{"compound": "orthorhombic PbLi2SSe2", "space_group": "Cmc21", "method": "r2SCAN", "cell volume per atom [A^3/atom]": 26}
{"compound": "rhombohedral Ti3La4O12", "space_group": "R-3", "system": "(0001) plane strained biaxially by +2.25%, remaining dimensions unchanged", "method": "PBEsol", "remark": "without LO-TO splitting", "highest phonon wavenumber at q = 0 (without LO–TO splitting) [cm⁻¹]": 699}
{"compound": "monoclinic Ca2Ba2IBr7", "space_group": "Cm", "method": "HSE06+D3(BJ)", "calculated smallest valence-to-conduction band gap at the same k-point [eV]": 4.750, "hole effective mass (harmonic mean over directions) [m0]": 1.117, "modulus of rigidity (Hill average) [GPa]": 7.39, "E_Hill [GPa]": 19.16, "polycrystalline Poisson's ratio ν (Hill average)": 0.297}
{"compound": "ZrTi2N3", "space_group": "R32", "method": "PBEsol", "incompressibility [GPa]": 279}
{"compound": "orthorhombic MnO", "space_group": "Cmc21", "system": "(001)-plane biaxial strain: -2%", "method": "r2SCAN", "highest Γ-point phonon frequency of the simulation cell [cm⁻¹]": 520.2, "largest single-site spin moment (m_max) [μ_B]": 4.046, "elastic strain energy [meV atom⁻¹]": 4.142, "mean in-plane normal stress in the tension-positive convention [GPa]": -2.587, "measured": "unstrained MnO (Fm-3m): ordered moment 5 μB (for Mn, neutron diffraction)"}
{"compound": "triclinic AgBaI5Br", "space_group": "P1", "method": "PBEsol", "modulus of rigidity (Hill average) [GPa]": 4.31, "E_Hill [GPa]": 11.13, "polycrystalline Poisson's ratio ν (Hill average)": 0.290, "longitudinal acoustic velocity (polycrystalline average) [km s⁻¹]": 1.775, "polycrystalline shear wave velocity [km s⁻¹]": 0.966, "elastic-constant Debye temperature TD [K]": 91.49}
{"compound": "cubic Pd2MgAs", "space_group": "Fm-3m", "method": "PET-OMAD-S (machine-learned potential)", "remark": "without LO-TO splitting", "highest phonon wavenumber at q = 0 (without LO–TO splitting) [cm⁻¹]": 257}
{"compound": "orthorhombic FeCoB2", "space_group": "Amm2", "method": "r2SCAN", "remark": "without LO-TO splitting", "highest phonon wavenumber at q = 0 (without LO–TO splitting) [cm⁻¹]": 731}
{"compound": "orthorhombic Sn4SrSe5", "space_group": "Immm", "method": "HSE06", "ΔHf [eV per atom]": -0.8}
{"compound": "orthorhombic ordered MgGe0.5Si0.5", "space_group": "Amm2", "method": "PBEsol", "lowest zone-center optical phonon frequency (negative if imaginary) [cm⁻¹]": 80.20}
{"compound": "tetragonal ZrHfGe2As2", "space_group": "P4mm", "method": "r2SCAN", "isotropically averaged Drude plasma energy [eV]": 5.173, "bare in-plane plasma frequency ωp,ab [eV]": 6.086, "unscreened plasma frequency along c [eV]": 2.492, "ρ0λ averaged over transport directions [10⁻¹⁶ Ω m²]": 15.37, "in-plane ρλ product [10⁻¹⁶ Ω m²]": 11.35, "ρ0λ along c [10⁻¹⁶ Ω m²]": 52.88}
{"compound": "tetragonal TaPO5", "space_group": "P4/nmm", "system": "under 5 GPa pressure", "method": "r2SCAN", "remark": "without LO-TO splitting", "highest phonon wavenumber at q = 0 (without LO–TO splitting) [cm⁻¹]": 1213}
{"compound": "tetragonal BiLaO2Te", "space_group": "I4mm", "method": "r2SCAN", "calculated bandgap [eV]": 1.2}
{"compound": "tetragonal ZnRuTi2", "space_group": "P4/mmm", "system": "-1% strain applied along the [001] axis", "method": "HSE06", "lowest zone-center optical phonon frequency (negative if imaginary) [cm⁻¹]": 160.2}
{"compound": "monoclinic In2ZnCu2Se5", "space_group": "Cm", "method": "SevenNet-0 (machine-learned potential)", "cell volume per atom [A^3/atom]": 25}
{"compound": "orthorhombic SnSr3BaGe3", "space_group": "Pmm2", "method": "PET-MAD-S 1.6 (machine-learned potential)", "cell volume per atom [A^3/atom]": 32}
{"compound": "tetragonal Zn4FeMn", "space_group": "P4/mmm", "method": "PET-OMat-S (machine-learned potential)", "incompressibility [GPa]": 94}
{"compound": "tetragonal ZnAu2Cl4", "space_group": "I-42m", "method": "PBEsol", "highest Γ-point phonon frequency of the simulation cell [cm⁻¹]": 287.3}
{"compound": "tetragonal In2Rh", "space_group": "I4/mcm", "method": "r²SCAN+rVV10", "ΔHf [eV per atom]": -0.4}
{"compound": "rhombohedral Zn3Hg2STe4", "space_group": "R3m", "method": "r2SCAN", "remark": "doubtful: differences from other cells or methods may come from unequal k-meshes, smearings or other settings; without LO-TO splitting", "highest phonon wavenumber at q = 0 (without LO–TO splitting) [cm⁻¹]": 303}
{"compound": "Sn5Ge4Si", "space_group": "Imm2", "system": "at 6 GPa", "method": "BLYP", "average DOS within approximately ±0.2 eV of the Fermi level [states/eV per atom]": 0.083}
{"compound": "trigonal Ga2In2PAs3", "space_group": "P3m1", "method": "PBEsol", "remark": "without LO-TO splitting", "highest phonon wavenumber at q = 0 (without LO–TO splitting) [cm⁻¹]": 320}
{"compound": "orthorhombic ordered Ti0.25Hf0.25Zr0.5", "space_group": "Cmmm", "method": "PBEsol", "ΔHf [eV per atom]": 0.1}
{"compound": "orthorhombic Ba5P4", "space_group": "Cmce", "method": "DD-r²SCANH", "calculated bandgap [eV]": 1.8}
{"compound": "monoclinic C3IN", "space_group": "P21/m", "method": "PBEsol+D3(BJ)", "remark": "doubtful: it relaxed to a cell whose proportions differ from the given one's by over 8%", "lowest zone-center optical phonon frequency (negative if imaginary) [cm⁻¹]": 32.91}
{"compound": "monoclinic ordered In1.5Ga0.5Te5", "space_group": "Cm", "method": "rVV10", "modulus of rigidity (Hill average) [GPa]": 9.98, "E_Hill [GPa]": 25.91, "highest Γ-point phonon frequency of the simulation cell [cm⁻¹]": 212.7, "energy of mixing ΔE_mix (reference states: In2Te5 and Ga2Te5, both in space group Cc) [meV atom⁻¹]": 2.618, "polycrystalline Poisson's ratio ν (Hill average)": 0.299}
{"compound": "rhombohedral Al5InSb6", "space_group": "R3", "method": "r2SCAN", "elastic-constant Debye temperature TD [K]": 274.9}
{"compound": "monoclinic Cd3SbBrCl2", "space_group": "Pm", "method": "HSE06", "calculated bandgap [eV]": 1.2}
{"compound": "cubic InCuAgSc", "space_group": "F-43m", "method": "PET-MAD-S 1.6 (machine-learned potential)", "ΔHf [eV per atom]": -0.3}
{"compound": "trigonal IrLiRb2Br6", "space_group": "P-3m1", "system": "(11-20)-plane biaxial strain: -1.2%", "method": "HSE06", "calculated smallest valence-to-conduction band gap at the same k-point [eV]": 3.144}
{"compound": "tetragonal Sn2IrCo3Sc6", "space_group": "I4mm", "method": "PBEsol", "magnetization M [μB per atom]": 0.0}
{"compound": "monoclinic HgSnSrO2Cl2", "space_group": "Cm", "method": "PBEsol", "lowest zone-center optical phonon frequency (negative if imaginary) [cm⁻¹]": 60.99, "mean clamped-ion dielectric constant": 4.701, "zero-frequency electronic refractive index (directional average)": 2.168}